Relaxed structures from a DFT study of Mo(N(CH3)2)4 adsorbed on Mo(321) precovered with 7.2 C per nm²

They can include metastable forms and reference structures, such as a clean host or a free molecule. Learned potentials proposed many of the starting structures, and made any amorphous part.

A slab (C20H24Mo100N4), relaxed in rev-vdW-DF2 with the first 45 atoms held:
148
Lattice="13.6343 0 0 -5.9991 12.2436 0 0 0 27.5" pbc="T T F"
Mo 0 0 6
Mo 2.363 1.36 6
Mo 4.727 2.721 6
Mo 7.09 4.081 6
Mo 9.453 5.442 6
Mo -1.818 6.802 6
Mo 0.545 8.162 6
Mo 2.909 9.523 6
Mo 5.272 10.883 6
Mo 9.271 0.291 6.841
Mo 11.635 1.652 6.841
Mo 0.364 3.012 6.841
Mo 2.727 4.373 6.841
Mo 5.09 5.733 6.841
Mo 7.453 7.093 6.841
Mo -3.818 8.454 6.841
Mo -1.454 9.814 6.841
Mo 0.909 11.175 6.841
Mo 4.908 0.583 7.683
Mo 7.272 1.943 7.683
Mo 9.635 3.304 7.683
Mo -1.636 4.664 7.683
Mo 0.727 6.025 7.683
Mo 3.09 7.385 7.683
Mo 5.454 8.745 7.683
Mo 7.817 10.106 7.683
Mo -3.454 11.466 7.683
Mo 0.545 0.875 8.525
Mo 2.909 2.235 8.525
Mo 5.272 3.595 8.525
Mo 7.635 4.956 8.525
Mo 9.998 6.316 8.525
Mo -1.272 7.677 8.525
Mo 1.091 9.037 8.525
Mo 3.454 10.397 8.525
Mo 5.817 11.758 8.525
Mo 9.817 1.166 9.366
Mo 12.18 2.526 9.366
Mo 0.909 3.887 9.366
Mo 3.272 5.247 9.366
Mo 5.636 6.608 9.366
Mo 7.999 7.968 9.366
Mo -3.272 9.328 9.366
Mo -0.909 10.689 9.366
Mo 1.454 12.049 9.366
Mo 3.078 0.078 10.167
Mo 5.438 1.458 10.211
Mo 7.805 2.799 10.159
Mo 10.19 4.196 10.184
Mo -1.083 5.526 10.22
Mo 1.286 6.876 10.151
Mo 3.647 8.237 10.2
Mo 6.008 9.592 10.162
Mo -5.281 10.95 10.225
Mo 1.093 1.771 10.976
Mo 5.816 4.497 10.979
Mo -0.723 8.599 11.034
Mo 1.664 9.962 11.034
Mo 3.995 11.319 11.039
Mo 12.376 0.421 11.091
Mo 3.465 3.157 11.102
Mo 8.202 5.876 11.064
Mo -3.072 7.234 11.085
Mo 10.371 2.078 11.843
Mo -0.898 3.385 11.948
Mo -0.33 11.594 11.9
Mo 7.982 0.707 11.951
Mo 1.471 4.739 12.004
Mo 3.844 6.101 11.994
Mo 6.235 7.478 11.994
Mo 8.597 8.832 12.001
Mo -2.69 10.231 11.987
Mo 3.586 0.951 12.613
Mo 8.319 3.682 12.562
Mo -0.432 6.543 12.629
Mo 1.825 7.776 12.615
Mo 6.481 10.47 12.636
Mo 4.246 9.184 12.659
Mo -4.723 11.838 12.735
Mo 6.022 2.35 12.767
Mo 10.782 5.086 12.794
Mo -0.273 9.515 13.427
Mo 10.269 0.103 13.508
Mo 1.175 2.298 13.477
Mo 5.974 5.064 13.486
Mo 2.187 10.496 13.619
Mo 8.501 6.315 13.727
Mo -2.682 7.795 13.701
Mo 3.639 3.512 13.87
Mo 12.686 0.541 14.029
C -0.735 2.578 14.222
Mo 10.868 2.914 14.198
C 9.302 4.427 14.244
C 6.576 6.838 14.211
C -2.138 9.71 14.197
C 4.596 1.746 14.32
C 1.667 4.139 14.252
C 4.116 5.487 14.254
C 2.799 8.599 14.314
C 8.359 0.182 14.411
Mo -0.38 4.605 14.372
Mo 2.192 6.082 14.445
C -1.658 6.192 14.353
C 9.029 8.167 14.422
Mo 6.294 0.312 14.483
Mo 4.588 7.454 14.467
Mo 7.074 8.803 14.466
Mo -4.145 10.115 14.518
C 7.564 10.986 14.457
Mo -2.092 11.716 14.621
Mo 8.419 2.206 14.716
H 5.59 3.857 16.27
H 2.522 10.596 16.293
N -0.769 11.901 16.448
H -2.985 12 16.375
H 0.332 10.088 16.524
Mo 7.094 1.211 16.733
H 7.562 4.492 16.702
N 8.669 2.675 16.794
C 3.965 0.182 16.941
H 3.914 1.272 16.89
H 10.764 2.957 16.991
H 9.289 4.685 17.027
H -1.386 9.909 16.953
C -0.506 10.567 17.047
H 10.23 1.248 17.066
C 8.409 4.054 17.239
H 4.145 3.57 17.257
C 5.254 3.613 17.288
C 2.836 10.918 17.294
H 3.932 11.09 17.257
C 9.97 2.272 17.359
N 5.802 2.345 17.728
N 2.129 12.11 17.714
H 5.532 4.448 17.964
H 2.649 10.084 17.998
H -2.265 12.054 17.953
H -0.249 10.678 18.116
H 8.201 4.078 18.327
H 9.961 2.349 18.464
C 8.322 0.137 19.13
C 5.353 1.995 19.06
H 4.254 2.107 19.157
H 5.609 0.954 19.309
H 9.396 0.107 19.392
H 7.942 1.133 19.403
H 5.814 2.651 19.828
H 1.805 11.627 19.756

A slab (C20H24Mo100N4), relaxed in rev-vdW-DF2 with the first 45 atoms held:
148
Lattice="13.6343 0 0 -5.9991 12.2436 0 0 0 27.5" pbc="T T F"
Mo 0 0 6
Mo 2.363 1.36 6
Mo 4.727 2.721 6
Mo 7.09 4.081 6
Mo 9.453 5.442 6
Mo -1.818 6.802 6
Mo 0.545 8.162 6
Mo 2.909 9.523 6
Mo 5.272 10.883 6
Mo 9.271 0.291 6.841
Mo 11.635 1.652 6.841
Mo 0.364 3.012 6.841
Mo 2.727 4.373 6.841
Mo 5.09 5.733 6.841
Mo 7.453 7.093 6.841
Mo -3.818 8.454 6.841
Mo -1.454 9.814 6.841
Mo 0.909 11.175 6.841
Mo 4.908 0.583 7.683
Mo 7.272 1.943 7.683
Mo 9.635 3.304 7.683
Mo -1.636 4.664 7.683
Mo 0.727 6.025 7.683
Mo 3.09 7.385 7.683
Mo 5.454 8.745 7.683
Mo 7.817 10.106 7.683
Mo -3.454 11.466 7.683
Mo 0.545 0.875 8.525
Mo 2.909 2.235 8.525
Mo 5.272 3.595 8.525
Mo 7.635 4.956 8.525
Mo 9.998 6.316 8.525
Mo -1.272 7.677 8.525
Mo 1.091 9.037 8.525
Mo 3.454 10.397 8.525
Mo 5.817 11.758 8.525
Mo 9.817 1.166 9.366
Mo 12.18 2.526 9.366
Mo 0.909 3.887 9.366
Mo 3.272 5.247 9.366
Mo 5.636 6.608 9.366
Mo 7.999 7.968 9.366
Mo -3.272 9.328 9.366
Mo -0.909 10.689 9.366
Mo 1.454 12.049 9.366
Mo 3.065 0.06 10.116
Mo 10.18 4.171 10.146
Mo 3.643 8.24 10.15
Mo 5.46 1.463 10.157
Mo 7.808 2.83 10.217
Mo -1.079 5.563 10.203
Mo 1.28 6.886 10.229
Mo 6.004 9.609 10.208
Mo -5.258 10.959 10.179
Mo 3.473 3.18 11.006
Mo 8.186 5.856 11.032
Mo 4.021 11.33 11.039
Mo 12.381 0.423 11.052
Mo 1.103 1.793 11.056
Mo 5.822 4.516 11.112
Mo -3.064 7.231 11.067
Mo -0.713 8.602 11.118
Mo 1.623 9.967 11.05
Mo 8.025 0.713 11.848
Mo -0.879 3.412 11.837
Mo 10.387 2.076 11.941
Mo 1.501 4.728 11.983
Mo 3.836 6.14 12
Mo 6.209 7.494 11.996
Mo 8.597 8.853 11.96
Mo -2.676 10.187 11.981
Mo -0.346 11.61 11.983
Mo 3.607 0.996 12.452
Mo 10.714 4.987 12.613
Mo 1.912 7.939 12.638
Mo 4.143 9.184 12.6
Mo 5.994 2.328 12.728
Mo 8.375 3.765 12.708
Mo 6.644 10.51 12.694
Mo -4.724 11.885 12.688
Mo -0.453 6.412 12.818
Mo 8.539 6.707 13.437
Mo 12.729 1.408 13.515
Mo 1.94 11.031 13.496
Mo 4.527 11.822 13.608
Mo 3.622 3.61 13.652
Mo 6.115 5.022 13.73
Mo -2.639 7.583 13.711
Mo -0.378 9.213 13.75
C 10.706 1.542 14.185
Mo 1.62 1.69 14.246
C 1.667 3.872 14.243
Mo -0.368 4.161 14.197
C 4.077 5.547 14.189
C 6.625 6.97 14.224
Mo 8.59 1.645 14.257
C 4.335 1.727 14.28
C -1.889 5.716 14.319
Mo 2.008 5.944 14.338
C 0.695 7.579 14.333
C -2.385 9.543 14.308
C 5.123 9.951 14.329
C -0.001 11.206 14.267
C 7.056 3.228 14.447
Mo 4.624 7.488 14.377
Mo -4.39 9.94 14.406
Mo -2.101 11.601 14.377
Mo 10.715 3.503 14.632
Mo 6.89 8.927 14.641
C -4.253 11.932 14.822
Mo 6.184 0.893 14.886
H 8.405 5.622 15.757
H 5.264 4.312 16.119
H 10.058 6.194 16.198
N 9.725 4.104 16.435
C 9.242 5.499 16.464
H 10.629 0.975 16.613
Mo 8.015 2.606 16.558
H 5.942 5.801 16.841
N 6.279 1.139 16.961
C 5.704 4.732 17.032
H 4.652 2.495 17.122
H 1.531 11.657 17.056
H 11.403 3.063 17.262
H -0.211 11.338 17.316
N 6.886 4 17.414
C 10.813 3.978 17.433
H -2.141 4.845 17.367
H 8.874 5.776 17.467
C 0.611 12.048 17.512
C 10.244 0.773 17.619
C 5.073 1.633 17.645
H 4.301 0.842 17.661
H 4.038 11.93 17.685
H 4.932 4.707 17.827
N 9.034 1.541 17.895
H 11.033 1.005 18.362
H 10.411 3.925 18.462
H 0.751 12.103 18.604
H 5.299 1.912 18.692
C 7.252 4.33 18.785
H 7.267 5.427 18.927
H 8.247 3.948 19.047
C 8.652 1.365 19.288
H 7.641 1.742 19.481
H 6.517 3.92 19.508
H 8.694 0.301 19.587
H 9.355 1.913 19.949

A slab (C20H24Mo100N4), relaxed in rev-vdW-DF2 with the first 45 atoms held:
148
Lattice="13.6343 0 0 -5.9991 12.2436 0 0 0 27.5" pbc="T T F"
Mo 0 0 6
Mo 2.363 1.36 6
Mo 4.727 2.721 6
Mo 7.09 4.081 6
Mo 9.453 5.442 6
Mo -1.818 6.802 6
Mo 0.545 8.162 6
Mo 2.909 9.523 6
Mo 5.272 10.883 6
Mo 9.271 0.291 6.841
Mo 11.635 1.652 6.841
Mo 0.364 3.012 6.841
Mo 2.727 4.373 6.841
Mo 5.09 5.733 6.841
Mo 7.453 7.093 6.841
Mo -3.818 8.454 6.841
Mo -1.454 9.814 6.841
Mo 0.909 11.175 6.841
Mo 4.908 0.583 7.683
Mo 7.272 1.943 7.683
Mo 9.635 3.304 7.683
Mo -1.636 4.664 7.683
Mo 0.727 6.025 7.683
Mo 3.09 7.385 7.683
Mo 5.454 8.745 7.683
Mo 7.817 10.106 7.683
Mo -3.454 11.466 7.683
Mo 0.545 0.875 8.525
Mo 2.909 2.235 8.525
Mo 5.272 3.595 8.525
Mo 7.635 4.956 8.525
Mo 9.998 6.316 8.525
Mo -1.272 7.677 8.525
Mo 1.091 9.037 8.525
Mo 3.454 10.397 8.525
Mo 5.817 11.758 8.525
Mo 9.817 1.166 9.366
Mo 12.18 2.526 9.366
Mo 0.909 3.887 9.366
Mo 3.272 5.247 9.366
Mo 5.636 6.608 9.366
Mo 7.999 7.968 9.366
Mo -3.272 9.328 9.366
Mo -0.909 10.689 9.366
Mo 1.454 12.049 9.366
Mo 3.095 0.092 10.117
Mo 7.816 2.803 10.149
Mo -5.292 10.949 10.144
Mo 5.476 1.468 10.188
Mo 10.205 4.207 10.201
Mo -1.077 5.525 10.236
Mo 1.28 6.877 10.161
Mo 3.63 8.252 10.209
Mo 6.01 9.6 10.184
Mo 1.126 1.813 11.031
Mo 5.818 4.491 11.021
Mo 1.645 9.961 11.04
Mo 12.376 0.425 11.059
Mo 3.482 3.191 11.056
Mo 8.211 5.868 11.075
Mo -3.084 7.247 11.12
Mo -0.745 8.618 11.065
Mo 4.001 11.315 11.055
Mo 10.386 2.039 11.817
Mo 6.212 7.493 11.94
Mo -0.322 11.596 11.889
Mo 7.983 0.704 11.979
Mo -0.845 3.348 11.984
Mo 1.474 4.76 12.011
Mo 3.832 6.15 11.985
Mo 8.571 8.816 11.998
Mo -2.75 10.266 12.002
Mo 3.718 0.98 12.5
Mo -4.75 11.903 12.499
Mo 8.35 3.642 12.554
Mo 1.777 7.822 12.629
Mo -0.449 6.58 12.651
Mo 4.246 9.171 12.677
Mo 6.5 10.548 12.706
Mo 6.071 2.397 12.763
Mo 10.834 5.046 12.814
Mo 6.178 5.342 13.427
Mo 10.28 0.052 13.544
Mo -0.47 9.62 13.465
Mo 2.103 10.512 13.61
Mo 3.725 3.641 13.703
Mo 1.288 2.152 13.787
Mo 8.618 6.143 13.76
Mo -2.768 7.852 13.765
C -0.651 2.459 14.248
Mo 10.978 2.734 14.151
C 1.727 4.13 14.216
C 4.243 5.567 14.204
C -2.459 9.908 14.217
C 8.312 0.204 14.299
C 4.572 1.824 14.273
C 9.435 4.262 14.261
Mo -0.344 4.554 14.315
C -1.684 6.209 14.33
C 8.839 8.117 14.292
C 2.747 8.667 14.321
Mo 12.973 0.21 14.398
Mo 2.24 6.079 14.4
Mo 6.813 8.479 14.378
Mo -4.617 10.192 14.413
C 1.456 0.174 14.616
Mo 6.204 0.398 14.559
Mo 4.458 7.535 14.604
Mo -2.504 11.932 14.604
Mo 8.4 2.184 14.713
C 6.847 10.445 14.862
H 5.57 3.687 16.022
H -0.072 9.939 16.055
H 2.243 10.562 16.282
N -1.058 11.817 16.256
H 7.659 4.48 16.75
Mo 7.126 1.288 16.802
N 8.743 2.647 16.785
C -0.722 10.474 16.767
H -1.634 9.871 16.924
H 3.775 1.222 16.95
H 10.245 1.154 17.031
H 10.847 2.838 16.957
H 9.404 4.644 17
H 4.148 3.528 17.077
C 5.253 3.618 17.072
H 3.742 10.997 17.138
C 4.03 0.195 17.243
C 8.523 4.028 17.25
C 10.031 2.186 17.334
C 2.648 10.858 17.258
H -2.898 11.837 17.327
H 5.514 4.568 17.58
N 5.867 2.479 17.732
H -0.174 10.558 17.724
N 2.005 12.064 17.748
H 2.486 10.022 17.963
H 4.483 0.214 18.251
H 8.365 4.049 18.346
H 10.039 2.259 18.44
C 5.549 2.438 19.144
C 8.316 0.059 19.151
H 4.453 2.489 19.298
H 3.406 12.229 19.331
H 7.996 1.064 19.468
H 5.911 1.514 19.615
H 5.995 3.302 19.678
H 1.816 11.559 19.8

A slab (C20H24Mo100N4), relaxed in rev-vdW-DF2 with the first 45 atoms held:
148
Lattice="13.6343 0 0 -5.9991 12.2436 0 0 0 27.5" pbc="T T F"
Mo 0 0 6
Mo 2.363 1.36 6
Mo 4.727 2.721 6
Mo 7.09 4.081 6
Mo 9.453 5.442 6
Mo -1.818 6.802 6
Mo 0.545 8.162 6
Mo 2.909 9.523 6
Mo 5.272 10.883 6
Mo 9.271 0.291 6.841
Mo 11.635 1.652 6.841
Mo 0.364 3.012 6.841
Mo 2.727 4.373 6.841
Mo 5.09 5.733 6.841
Mo 7.453 7.093 6.841
Mo -3.818 8.454 6.841
Mo -1.454 9.814 6.841
Mo 0.909 11.175 6.841
Mo 4.908 0.583 7.683
Mo 7.272 1.943 7.683
Mo 9.635 3.304 7.683
Mo -1.636 4.664 7.683
Mo 0.727 6.025 7.683
Mo 3.09 7.385 7.683
Mo 5.454 8.745 7.683
Mo 7.817 10.106 7.683
Mo -3.454 11.466 7.683
Mo 0.545 0.875 8.525
Mo 2.909 2.235 8.525
Mo 5.272 3.595 8.525
Mo 7.635 4.956 8.525
Mo 9.998 6.316 8.525
Mo -1.272 7.677 8.525
Mo 1.091 9.037 8.525
Mo 3.454 10.397 8.525
Mo 5.817 11.758 8.525
Mo 9.817 1.166 9.366
Mo 12.18 2.526 9.366
Mo 0.909 3.887 9.366
Mo 3.272 5.247 9.366
Mo 5.636 6.608 9.366
Mo 7.999 7.968 9.366
Mo -3.272 9.328 9.366
Mo -0.909 10.689 9.366
Mo 1.454 12.049 9.366
Mo 3.069 0.065 10.139
Mo 3.641 8.242 10.141
Mo 5.462 1.465 10.182
Mo 7.824 2.815 10.202
Mo 10.18 4.174 10.16
Mo -1.086 5.564 10.201
Mo 1.269 6.88 10.223
Mo 6.013 9.607 10.208
Mo -5.243 10.948 10.189
Mo 3.462 3.182 11.021
Mo 5.81 4.488 11.021
Mo 8.171 5.828 11.013
Mo 1.629 9.955 11.032
Mo 4.032 11.326 11.035
Mo 12.387 0.422 11.052
Mo 1.105 1.788 11.064
Mo -3.073 7.236 11.101
Mo -0.715 8.604 11.1
Mo -0.896 3.428 11.839
Mo 8.029 0.698 11.861
Mo 10.372 2.064 11.937
Mo -0.337 11.61 11.945
Mo 1.478 4.727 11.98
Mo 3.804 6.136 11.981
Mo 6.199 7.473 11.967
Mo 8.621 8.838 12.028
Mo -2.664 10.204 12.008
Mo 3.632 1.044 12.483
Mo 10.685 5.012 12.635
Mo 1.901 7.929 12.623
Mo 4.149 9.172 12.592
Mo 6.081 2.352 12.738
Mo 8.348 3.713 12.729
Mo 6.661 10.508 12.689
Mo -4.706 11.873 12.733
Mo -0.483 6.428 12.821
Mo 2.02 10.957 13.44
Mo 12.726 1.43 13.495
Mo 5.96 5.082 13.502
Mo 8.399 6.443 13.504
Mo 4.554 11.801 13.606
Mo 3.614 3.579 13.695
Mo -0.335 9.219 13.704
Mo -2.725 7.659 13.789
C 10.74 1.513 14.178
Mo 1.528 1.811 14.192
Mo -0.411 4.203 14.214
C 4.026 5.549 14.179
C 6.503 6.914 14.216
C 0.102 11.198 14.2
C 4.597 1.738 14.289
C 1.639 3.939 14.253
C -1.928 5.765 14.318
Mo 2.001 5.973 14.347
C 0.693 7.59 14.335
C -2.262 9.632 14.292
C 5.219 9.875 14.3
Mo 8.633 1.62 14.371
Mo 4.567 7.53 14.398
C 9.01 8.126 14.38
Mo -1.96 11.709 14.371
Mo -4.184 10.124 14.548
Mo 7.022 8.803 14.56
Mo 10.736 3.465 14.651
C -4.165 12.144 14.841
Mo 6.296 0.756 15.017
H 6.094 3.937 15.387
H 8.778 5.49 16.225
H 4.222 11.825 16.216
C 6.095 4.356 16.418
H 6.232 5.455 16.407
N 10.08 3.858 16.636
H 10.458 5.952 16.625
Mo 8.44 2.26 16.685
H 5.08 4.162 16.828
H 1.875 11.297 16.788
C 9.64 5.25 16.863
N 6.716 0.827 17.066
N 7.139 3.7 17.164
C 4.471 12.139 17.238
H 11.55 0.149 17.263
H 11.678 2.619 17.317
H -1.599 4.377 17.318
C 11.254 3.615 17.502
H 0.241 11.025 17.465
C 1.114 11.7 17.47
N 9.649 1.021 17.649
H 5.178 2.198 17.595
H 9.352 5.397 17.919
H 4.316 11.271 17.91
H 4.828 0.494 17.979
C 5.62 1.263 17.951
C 7.108 4.156 18.545
H 1.536 11.717 18.491
H 10.969 3.683 18.569
H 7.183 5.259 18.596
H 5.99 1.409 18.984
H 6.162 3.871 19.046
C 9.754 1.219 19.088
H 7.942 3.737 19.129
H 10.807 1.359 19.4
H 9.185 2.102 19.418
H 9.365 0.34 19.638

A slab (C20H24Mo100N4), relaxed in rev-vdW-DF2 with the first 45 atoms held:
148
Lattice="13.6343 0 0 -5.9991 12.2436 0 0 0 27.5" pbc="T T F"
Mo 0 0 6
Mo 2.363 1.36 6
Mo 4.727 2.721 6
Mo 7.09 4.081 6
Mo 9.453 5.442 6
Mo -1.818 6.802 6
Mo 0.545 8.162 6
Mo 2.909 9.523 6
Mo 5.272 10.883 6
Mo 9.271 0.291 6.841
Mo 11.635 1.652 6.841
Mo 0.364 3.012 6.841
Mo 2.727 4.373 6.841
Mo 5.09 5.733 6.841
Mo 7.453 7.093 6.841
Mo -3.818 8.454 6.841
Mo -1.454 9.814 6.841
Mo 0.909 11.175 6.841
Mo 4.908 0.583 7.683
Mo 7.272 1.943 7.683
Mo 9.635 3.304 7.683
Mo -1.636 4.664 7.683
Mo 0.727 6.025 7.683
Mo 3.09 7.385 7.683
Mo 5.454 8.745 7.683
Mo 7.817 10.106 7.683
Mo -3.454 11.466 7.683
Mo 0.545 0.875 8.525
Mo 2.909 2.235 8.525
Mo 5.272 3.595 8.525
Mo 7.635 4.956 8.525
Mo 9.998 6.316 8.525
Mo -1.272 7.677 8.525
Mo 1.091 9.037 8.525
Mo 3.454 10.397 8.525
Mo 5.817 11.758 8.525
Mo 9.817 1.166 9.366
Mo 12.18 2.526 9.366
Mo 0.909 3.887 9.366
Mo 3.272 5.247 9.366
Mo 5.636 6.608 9.366
Mo 7.999 7.968 9.366
Mo -3.272 9.328 9.366
Mo -0.909 10.689 9.366
Mo 1.454 12.049 9.366
Mo 7.814 2.789 10.13
Mo 10.178 4.136 10.142
Mo 3.102 0.079 10.207
Mo 5.481 1.442 10.179
Mo -1.096 5.516 10.211
Mo 1.262 6.885 10.179
Mo 3.643 8.274 10.162
Mo 5.999 9.621 10.19
Mo -5.252 10.975 10.222
Mo 3.459 3.172 11.026
Mo 5.822 4.528 11.018
Mo 8.163 5.869 11.041
Mo 1.626 9.965 10.992
Mo 12.406 0.425 11.083
Mo 1.12 1.815 11.067
Mo -3.088 7.199 11.065
Mo -0.745 8.597 11.061
Mo 4.005 11.31 11.095
Mo 3.882 6.152 11.894
Mo 6.209 7.495 11.858
Mo 8.033 0.69 11.993
Mo 10.421 2.03 12.004
Mo -0.816 3.412 12.024
Mo 1.522 4.827 11.975
Mo 8.524 8.822 11.953
Mo -2.742 10.138 12
Mo -0.383 11.552 11.991
Mo 3.783 1.154 12.625
Mo 6.02 2.379 12.638
Mo 8.262 3.691 12.552
Mo 10.626 4.987 12.608
Mo 1.847 7.877 12.592
Mo -0.487 6.427 12.706
Mo 4.173 9.097 12.694
Mo 6.576 10.543 12.686
Mo -4.554 11.963 12.724
Mo 3.992 4.07 13.444
Mo 1.782 10.549 13.488
Mo 12.711 0.981 13.71
Mo 1.556 2.429 13.69
Mo 8.548 6.504 13.697
Mo -2.777 7.5 13.729
Mo -0.59 9.07 13.759
Mo 4.251 11.809 13.759
Mo 6.359 5.238 13.879
C 8.306 0.144 14.228
C 2.091 4.304 14.221
C 9.2 4.446 14.214
C -0.153 11.012 14.194
C 7.685 11.49 14.239
C 10.767 1.486 14.277
C -1.833 5.685 14.27
C -2.624 9.477 14.289
Mo -4.71 9.815 14.282
C 5.132 10.043 14.274
C 2.575 0.844 14.363
Mo 8.852 2.132 14.431
C -0.38 2.83 14.378
Mo 4.571 6.887 14.387
C 0.579 7.593 14.383
Mo -2.193 11.462 14.374
Mo 6.375 0.665 14.474
Mo 11.263 3.478 14.46
Mo 2.144 6.286 14.529
Mo 6.548 8.497 14.457
Mo 0.048 4.76 14.562
H 5.223 2.569 15.525
H 4.14 3.986 15.777
N 6.242 4.394 15.935
H 7.394 2.614 16.028
C 5.089 3.521 16.116
H 3.685 8.912 16.096
H 9.953 6.175 16.303
Mo 6.45 6.694 16.305
H 8.309 4.167 16.381
H 9.036 8.456 16.386
C 7.356 3.659 16.515
N 4.251 6.903 16.589
N 6.946 8.859 16.561
H 8.584 10.213 16.64
H 2.392 7.921 16.821
C 3.479 8.144 16.852
C 8.349 9.15 16.896
H 5.118 9.874 16.973
H 6.561 10.879 17.063
H 4.939 3.205 17.169
C 9.549 6.12 17.324
N 8.123 6.318 17.315
C 6.159 9.873 17.284
H 2.742 5.598 17.402
H 7.188 3.434 17.588
C 3.778 5.937 17.605
H 4.425 5.061 17.664
H 9.82 5.125 17.74
H 3.706 8.542 17.86
H 10.061 6.879 17.951
H 8.553 9.072 17.984
H 6.225 9.706 18.378
C 7.535 6.339 18.636
H 3.775 6.426 18.597
H 6.44 6.577 18.586
H 7.613 5.362 19.156
H 7.979 7.122 19.285

A slab (C12Mo99), relaxed in rev-vdW-DF2 with the first 45 atoms held:
111
Lattice="13.6343 0 0 -5.9991 12.2436 0 0 0 27.5" pbc="T T F"
Mo 0 0 6
Mo 2.363 1.36 6
Mo 4.727 2.721 6
Mo 7.09 4.081 6
Mo 9.453 5.442 6
Mo -1.818 6.802 6
Mo 0.545 8.162 6
Mo 2.909 9.523 6
Mo 5.272 10.883 6
Mo 9.271 0.291 6.841
Mo 11.635 1.652 6.841
Mo 0.364 3.012 6.841
Mo 2.727 4.373 6.841
Mo 5.09 5.733 6.841
Mo 7.453 7.093 6.841
Mo -3.818 8.454 6.841
Mo -1.454 9.814 6.841
Mo 0.909 11.175 6.841
Mo 4.908 0.583 7.683
Mo 7.272 1.943 7.683
Mo 9.635 3.304 7.683
Mo -1.636 4.664 7.683
Mo 0.727 6.025 7.683
Mo 3.09 7.385 7.683
Mo 5.454 8.745 7.683
Mo 7.817 10.106 7.683
Mo -3.454 11.466 7.683
Mo 0.545 0.875 8.525
Mo 2.909 2.235 8.525
Mo 5.272 3.595 8.525
Mo 7.635 4.956 8.525
Mo 9.998 6.316 8.525
Mo -1.272 7.677 8.525
Mo 1.091 9.037 8.525
Mo 3.454 10.397 8.525
Mo 5.817 11.758 8.525
Mo 9.817 1.166 9.366
Mo 12.18 2.526 9.366
Mo 0.909 3.887 9.366
Mo 3.272 5.247 9.366
Mo 5.636 6.608 9.366
Mo 7.999 7.968 9.366
Mo -3.272 9.328 9.366
Mo -0.909 10.689 9.366
Mo 1.454 12.049 9.366
Mo 3.067 0.055 10.109
Mo 10.181 4.169 10.14
Mo 5.461 1.453 10.153
Mo 7.807 2.825 10.214
Mo -1.077 5.566 10.201
Mo 1.282 6.889 10.226
Mo 3.647 8.237 10.154
Mo 6.003 9.606 10.208
Mo -5.26 10.956 10.181
Mo 3.468 3.185 11
Mo 8.186 5.864 11.015
Mo 1.632 9.976 11.047
Mo 4.021 11.327 11.046
Mo 12.374 0.422 11.054
Mo 1.091 1.797 11.053
Mo 5.826 4.539 11.092
Mo -3.062 7.245 11.068
Mo -0.711 8.611 11.118
Mo -0.883 3.411 11.842
Mo 8.046 0.726 11.901
Mo 10.386 2.073 11.945
Mo 1.499 4.744 11.983
Mo 3.844 6.136 12.013
Mo 6.207 7.5 11.994
Mo 8.591 8.851 11.96
Mo -2.676 10.185 11.993
Mo -0.342 11.607 12.011
Mo 3.557 0.998 12.444
Mo 10.722 5.014 12.586
Mo 1.905 7.936 12.637
Mo 4.146 9.164 12.61
Mo 5.946 2.312 12.673
Mo 8.379 3.794 12.701
Mo 6.637 10.513 12.695
Mo -4.738 11.887 12.695
Mo -0.463 6.426 12.82
Mo 8.544 6.681 13.424
Mo 12.729 1.41 13.526
Mo 1.948 10.962 13.481
Mo 3.621 3.614 13.647
Mo 4.529 11.8 13.63
Mo 6.12 4.983 13.765
Mo -2.671 7.549 13.773
Mo -0.395 9.209 13.768
Mo 8.616 1.722 14.21
C 1.677 3.871 14.236
Mo -0.344 4.173 14.198
C 4.092 5.532 14.219
C 6.63 6.933 14.227
C 10.711 1.489 14.253
Mo 1.602 1.683 14.258
C 4.281 1.722 14.266
C 7.056 3.201 14.331
C -1.9 5.699 14.339
Mo 2.019 5.952 14.335
C 0.684 7.569 14.331
C -2.407 9.533 14.295
C 5.146 9.938 14.331
C -0.002 11.185 14.286
Mo 4.631 7.471 14.401
Mo -4.409 9.941 14.408
Mo -2.119 11.591 14.373
Mo 10.839 3.476 14.524
Mo 6.9 8.89 14.629
Mo 6.175 0.917 14.678
C -4.259 11.925 14.829
